## 1T-TiTe2 (P-3m1, #164)
r2SCAN meta-GGA results
root mean square Fermi speed: 0.40 ×10⁶ m/s
states of both spins at Fermi level: 0.39 per eV per atom
electron phonon coupling lambda: 0.29
transport electron phonon coupling: 0.46
phonon energy below which half of the transport coupling lies: 15 meV
phonon energy below which half of the resistivity at 77 K lies: 14 meV

## PtSmP (P-6m2, #187)
r2SCAN meta-GGA results
root mean square Fermi speed: 0.51 ×10⁶ m/s
coupling weighted logarithmic mean phonon energy: 13 meV
coupling weighted root mean square phonon energy: 18 meV
lambda times mean square phonon energy: 150 meV²
phonon energy below which half of lambda lies: 12 meV
highest phonon energy: 44 meV

## hcp Al
r2SCAN meta-GGA results
root mean square Fermi speed: 1.61 ×10⁶ m/s
coupling weighted logarithmic mean phonon energy: 24 meV
coupling weighted root mean square phonon energy: 29 meV
lambda times mean square phonon energy: 370 meV²
phonon energy below which half of lambda lies: 28 meV
highest phonon energy: 42 meV

## Zr5Ge3 (P63/mcm, #193)
r2SCAN meta-GGA results
root mean square Fermi speed: 0.39 ×10⁶ m/s
states of both spins at Fermi level: 0.39 per eV per atom
electron phonon coupling lambda: 0.27
transport electron phonon coupling: 0.29
phonon energy below which half of the transport coupling lies: 17 meV
phonon energy below which half of the resistivity at 77 K lies: 16 meV

## In3Te4 (R-3m, #166)
PBEsol + SOC results
root mean square Fermi speed: 0.75 ×10⁶ m/s
coupling weighted logarithmic mean phonon energy: 7.3 meV
coupling weighted root mean square phonon energy: 9.1 meV
lambda times mean square phonon energy: 35 meV²
phonon energy below which half of lambda lies: 6.9 meV
highest phonon energy: 18 meV

## ScTe4 (P4/mcc, #124)
PBEsol + SOC results
root mean square Fermi speed: 0.56 ×10⁶ m/s
coupling weighted logarithmic mean phonon energy: 11 meV
coupling weighted root mean square phonon energy: 14 meV
lambda times mean square phonon energy: 77 meV²
phonon energy below which half of lambda lies: 10 meV
highest phonon energy: 30 meV

## Al2CoY (Cmcm, #63)
r2SCAN meta-GGA results
root mean square Fermi speed: 0.35 ×10⁶ m/s
coupling weighted logarithmic mean phonon energy: 19 meV
coupling weighted root mean square phonon energy: 23 meV
lambda times mean square phonon energy: 240 meV²
phonon energy below which half of lambda lies: 19 meV
highest phonon energy: 44 meV

## Ga2Lu (Imma, #74)
r2SCAN meta-GGA results
root mean square Fermi speed: 0.61 ×10⁶ m/s
coupling weighted logarithmic mean phonon energy: 14 meV
coupling weighted root mean square phonon energy: 16 meV
lambda times mean square phonon energy: 110 meV²
phonon energy below which half of lambda lies: 14 meV
highest phonon energy: 28 meV

## CuLa (Pnma, #62)
r2SCAN meta-GGA results
root mean square Fermi speed: 0.32 ×10⁶ m/s
coupling weighted logarithmic mean phonon energy: 8.1 meV
coupling weighted root mean square phonon energy: 9.8 meV
lambda times mean square phonon energy: 44 meV²
phonon energy below which half of lambda lies: 8.3 meV
highest phonon energy: 19 meV

## Ta2Te3 (C2/m, #12)
PBEsol + SOC results
root mean square Fermi speed: 0.26 ×10⁶ m/s
coupling weighted logarithmic mean phonon energy: 11 meV
coupling weighted root mean square phonon energy: 13 meV
lambda times mean square phonon energy: 74 meV²
phonon energy below which half of lambda lies: 10 meV
highest phonon energy: 26 meV

## Al3Ta5C (P63/mcm, #193)
r2SCAN meta-GGA results
root mean square Fermi speed: 0.41 ×10⁶ m/s
coupling weighted logarithmic mean phonon energy: 16 meV
coupling weighted root mean square phonon energy: 25 meV
lambda times mean square phonon energy: 230 meV²
phonon energy below which half of lambda lies: 14 meV
highest phonon energy: 90 meV

## Bi2Ca (Cmcm, #63)
PBEsol + SOC results
root mean square Fermi speed: 0.56 ×10⁶ m/s
coupling weighted logarithmic mean phonon energy: 7.3 meV
coupling weighted root mean square phonon energy: 9.3 meV
lambda times mean square phonon energy: 47 meV²
phonon energy below which half of lambda lies: 7.5 meV
highest phonon energy: 21 meV

## Ga2Rh3Ba (P6/mmm, #191)
r2SCAN meta-GGA results
root mean square Fermi speed: 0.70 ×10⁶ m/s
coupling weighted logarithmic mean phonon energy: 12 meV
coupling weighted root mean square phonon energy: 14 meV
lambda times mean square phonon energy: 77 meV²
phonon energy below which half of lambda lies: 11 meV
highest phonon energy: 35 meV

## Ta3C2 (R-3m, #166)
PBEsol + SOC results
root mean square Fermi speed: 0.68 ×10⁶ m/s
coupling weighted logarithmic mean phonon energy: 27 meV
coupling weighted root mean square phonon energy: 45 meV
lambda times mean square phonon energy: 710 meV²
phonon energy below which half of lambda lies: 20 meV
highest phonon energy: 85 meV

## CsCl-type HgLu
PBEsol + SOC results
root mean square Fermi speed: 0.60 ×10⁶ m/s
coupling weighted logarithmic mean phonon energy: 7.2 meV
coupling weighted root mean square phonon energy: 8.5 meV
lambda times mean square phonon energy: 34 meV²
phonon energy below which half of lambda lies: 6.7 meV
highest phonon energy: 15 meV

## GaHf2N (P63/mmc, #194)
r2SCAN meta-GGA results
root mean square Fermi speed: 0.63 ×10⁶ m/s
coupling weighted logarithmic mean phonon energy: 17 meV
coupling weighted root mean square phonon energy: 27 meV
lambda times mean square phonon energy: 280 meV²
phonon energy below which half of lambda lies: 16 meV
highest phonon energy: 68 meV

## HfI3 (P63/mcm, #193)
PBEsol + SOC results
root mean square Fermi speed: 0.38 ×10⁶ m/s
coupling weighted logarithmic mean phonon energy: 6.4 meV
coupling weighted root mean square phonon energy: 8.0 meV
lambda times mean square phonon energy: 28 meV²
phonon energy below which half of lambda lies: 6.6 meV
highest phonon energy: 22 meV

## InAuNb4 (Cmmm, #65)
PBEsol + SOC results
root mean square Fermi speed: 0.52 ×10⁶ m/s
coupling weighted logarithmic mean phonon energy: 17 meV
coupling weighted root mean square phonon energy: 20 meV
lambda times mean square phonon energy: 170 meV²
phonon energy below which half of lambda lies: 19 meV
highest phonon energy: 30 meV

## CuNdSb2 (P4/nmm, #129)
r2SCAN meta-GGA results
root mean square Fermi speed: 0.85 ×10⁶ m/s
coupling weighted logarithmic mean phonon energy: 9.4 meV
coupling weighted root mean square phonon energy: 12 meV
lambda times mean square phonon energy: 64 meV²
phonon energy below which half of lambda lies: 12 meV
highest phonon energy: 22 meV

## LaPd (Cmcm)
r2SCAN meta-GGA results
root mean square Fermi speed: 0.57 ×10⁶ m/s
coupling weighted logarithmic mean phonon energy: 7.9 meV
coupling weighted root mean square phonon energy: 9.3 meV
lambda times mean square phonon energy: 40 meV²
phonon energy below which half of lambda lies: 8.3 meV
highest phonon energy: 17 meV

## Al3Sc (P63/mmc, #194)
r2SCAN meta-GGA results
root mean square Fermi speed: 0.63 ×10⁶ m/s
coupling weighted logarithmic mean phonon energy: 24 meV
coupling weighted root mean square phonon energy: 28 meV
lambda times mean square phonon energy: 320 meV²
phonon energy below which half of lambda lies: 28 meV
highest phonon energy: 43 meV

## AlIrRhY2 (Imm2, #44)
PBEsol + SOC results
root mean square Fermi speed: 0.37 ×10⁶ m/s
coupling weighted logarithmic mean phonon energy: 14 meV
coupling weighted root mean square phonon energy: 16 meV
lambda times mean square phonon energy: 120 meV²
phonon energy below which half of lambda lies: 14 meV
highest phonon energy: 45 meV

## ZrGeSb (P4/nmm, #129)
r2SCAN meta-GGA results
root mean square Fermi speed: 0.71 ×10⁶ m/s
coupling weighted logarithmic mean phonon energy: 17 meV
coupling weighted root mean square phonon energy: 19 meV
lambda times mean square phonon energy: 130 meV²
phonon energy below which half of lambda lies: 19 meV
highest phonon energy: 28 meV

## Sn2Y (Cmcm, #63)
PBEsol + SOC results
root mean square Fermi speed: 0.72 ×10⁶ m/s
coupling weighted logarithmic mean phonon energy: 12 meV
coupling weighted root mean square phonon energy: 14 meV
lambda times mean square phonon energy: 76 meV²
phonon energy below which half of lambda lies: 12 meV
highest phonon energy: 24 meV

## In3Au3Sr (Pmmn, #59)
PBEsol + SOC results
root mean square Fermi speed: 0.68 ×10⁶ m/s
coupling weighted logarithmic mean phonon energy: 7.5 meV
coupling weighted root mean square phonon energy: 9.9 meV
lambda times mean square phonon energy: 40 meV²
phonon energy below which half of lambda lies: 6.7 meV
highest phonon energy: 20 meV

## Mg23La6P (Fm-3m, #225)
r2SCAN meta-GGA results
root mean square Fermi speed: 0.22 ×10⁶ m/s
states of both spins at Fermi level: 0.94 per eV per atom
electron phonon coupling lambda: 0.50
transport electron phonon coupling: 0.48
phonon energy below which half of the transport coupling lies: 12 meV
phonon energy below which half of the resistivity at 77 K lies: 9.8 meV

## In2Te (P-3m1, #164)
r2SCAN meta-GGA results
root mean square Fermi speed: 0.91 ×10⁶ m/s
coupling weighted logarithmic mean phonon energy: 7.1 meV
coupling weighted root mean square phonon energy: 8.5 meV
lambda times mean square phonon energy: 40 meV²
phonon energy below which half of lambda lies: 8.3 meV
highest phonon energy: 14 meV

## CaSb2 (P21/m, #11)
PBEsol + SOC results
root mean square Fermi speed: 0.90 ×10⁶ m/s
coupling weighted logarithmic mean phonon energy: 8.9 meV
coupling weighted root mean square phonon energy: 11 meV
lambda times mean square phonon energy: 56 meV²
phonon energy below which half of lambda lies: 9.4 meV
highest phonon energy: 24 meV

## Ir8Ni (I4/mmm, #139)
PBEsol + SOC results
root mean square Fermi speed: 0.37 ×10⁶ m/s
coupling weighted logarithmic mean phonon energy: 18 meV
coupling weighted root mean square phonon energy: 19 meV
lambda times mean square phonon energy: 160 meV²
phonon energy below which half of lambda lies: 18 meV
highest phonon energy: 26 meV

## CaIn (Pm-3m)
r2SCAN meta-GGA results
root mean square Fermi speed: 1.02 ×10⁶ m/s
coupling weighted logarithmic mean phonon energy: 6.3 meV
coupling weighted root mean square phonon energy: 9.9 meV
lambda times mean square phonon energy: 55 meV²
phonon energy below which half of lambda lies: 5.5 meV
highest phonon energy: 24 meV

## tetragonal SnP
r2SCAN meta-GGA results
root mean square Fermi speed: 1.39 ×10⁶ m/s
coupling weighted logarithmic mean phonon energy: 18 meV
coupling weighted root mean square phonon energy: 23 meV
lambda times mean square phonon energy: 190 meV²
phonon energy below which half of lambda lies: 24 meV
highest phonon energy: 36 meV

## Ga6PdLa (P4/mmm, #123)
r2SCAN meta-GGA results
root mean square Fermi speed: 0.75 ×10⁶ m/s
coupling weighted logarithmic mean phonon energy: 11 meV
coupling weighted root mean square phonon energy: 15 meV
lambda times mean square phonon energy: 100 meV²
phonon energy below which half of lambda lies: 11 meV
highest phonon energy: 32 meV